DFT results

r2SCAN+rVV10 run on m-Hf0.5Zr0.5O2 (-101) slab in vacuum (P21/c, 8 cation layers), Hf/Zr alternating plane by plane, after adsorption of 1 H2O per side per 35 Å² cell (remark: the same calculation in HSE06 missed its lab check; sensitive to the arrangement of H; the k-mesh can miss a band edge) finished: average bulk-referenced IP of the two surfaces = 6.97 eV